Calculated properties

Formula & System & Method & Remark & Result \\
\hline
free-standing ZrO$_2$ slab (parent phase: polar orthorhombic Pca21, orientation: (100), cation layers: 8) & polar c axis, bare surfaces & r²SCAN+rVV10 & not checked against measurements & average bond length in cation layer 1 from the surface (averaged over both surfaces) 2.057 Å; average bond length in cation layer 2 from the surface (averaged over both surfaces) 2.122 Å; average bond length in cation layer 3 from the surface (averaged over both surfaces) 2.138 Å; average bond length in cation layer 4 from the surface (averaged over both surfaces) 2.143 Å \\
free-standing Hf$_{0.5}$Zr$_{0.5}$O$_2$ slab (parent phase: polar orthorhombic Pca21, orientation: (111), cation layers: 5) & polar axis c, Hf and Zr in alternate planes, in-plane lattice relaxed, with areas as cut, bare & r²SCAN+rVV10 & not checked against measurements & mean nearest-neighbor cation–anion distance in cation layer 1 from the polarization's positive face 2.110 Å; mean nearest-neighbor cation–anion distance in cation layer 2 from the polarization's positive face 2.123 Å; mean nearest-neighbor cation–anion distance in cation layer 3 from the polarization's positive face 2.124 Å; mean nearest-neighbor cation–anion distance in cation layer 4 from the polarization's positive face 2.125 Å; mean nearest-neighbor cation–anion distance in cation layer 5 from the polarization's positive face 2.107 Å \\